Simulation summary

Formula & Space group & Method & Result & experiment \\
\hline
tetragonal Mn3NSi & I4/mcm, #140 & r²SCAN & magnetic moment 0.4 μB/atom & - \\
Ca2Cu2Si3 & Cmcm & r²SCAN & phonon-limited resistivity at 300 K along the best direction in r2SCAN 18.01 μΩ cm; ratio of the highest to the lowest resistivity by direction in r2SCAN 2.47; phonon-limited resistivity at 77 K by Ziman's formula in r2SCAN 3.97 μΩ cm; rise of the phonon-limited resistivity with temperature at 300 K in r2SCAN 0.373 % per K; Drude lifetime of the electrons at 300 K in r2SCAN 13.2 fs; plasma energy in r2SCAN 3.67 eV & - \\
monoclinic InRb2Te2 & P21/c, #14 & r2SCAN+rVV10 & shear modulus 7 GPa; Young's modulus 17 GPa & - \\
rhombohedral Sn3SrTe4 & R-3m, #166 & r2SCAN+rVV10 & bulk modulus 44 GPa & - \\
C15 Cu2Mg & - & r²SCAN & bulk modulus 104 GPa & bulk modulus = 87.99 GPa (298 K, adiabatic) \\
tetragonal Dy3Mn4Si4Sr & P4mm, #99 & r2SCAN+DMFT at 600 K with a fixed double counting, paramagnetic, with an assumed rate for phonons & resistivity at 600 K by DMFT 264 μΩ cm; Seebeck coefficient at 600 K by DMFT -5.5 μV/K & - \\
orthorhombic Bi2Pd6Sn & Pnma, #62 & r2SCAN+rVV10 & density 12.16 g/cm³; cohesive energy 4.25 eV/atom; states at Fermi level 0.38 per eV per atom & - \\
monoclinic Ag2CdS3SeSn & Cm, #8 & r2SCAN+rVV10 & bulk modulus 57 GPa & - \\
trigonal Ba2CF2N2 & P-3m1, #164 & r²SCAN & lattice thermal conductivity in its best direction at 300 K by the Boltzmann equation in r2SCAN 2.49 W/(m K) & - \\
U2V2O11 & P21/c & HSE06 & calculated least direct gap 4.27 eV & - \\
monoclinic Ag3Pd6Te & C2/m, #12 & r²SCAN & calculated band gap 0.0 eV & - \\
rhombohedral Ba3Cr2S6 & R-3c, #167 & r²SCAN & largest atomic moment 2.78 μB; magnetisation 0.00 T; lead of parallel spins over the best other order -23 meV per magnetic atom & - \\
monoclinic Ba2ErO11V3 & P21/c, #14 & r2SCAN+U & shear modulus 30 GPa; Young's modulus 79 GPa & - \\
ThAl3 & P63/mmc & r²SCAN & magnetic moment 0.0 μB/atom & - \\
rock-salt SbY & Fm-3m, #225 & Eliashberg theory (on r2SCAN's linear response, with PBEsol's spin-orbit correction) & Sommerfeld coefficient γ in r2SCAN, with any correction for spin-orbit coupling 0.56 mJ/(mol K²); superconducting temperature by anisotropic Eliashberg theory in r2SCAN, with any correction for spin-orbit coupling 0.0 K; electron-phonon coupling λ 0.09; superconducting temperature by isotropic Eliashberg theory in r2SCAN, with any correction for spin-orbit coupling 0.0 K; product of λ and the phonons' mean square energy in r2SCAN, with any correction for spin-orbit coupling 27 meV²; logarithmic mean energy of the phonons that couple 15.2 meV & - \\
B2 ScCd & Pm-3m & r²SCAN & phonon-limited resistivity at 300 K along the best direction in r2SCAN 18.29 μΩ cm & - \\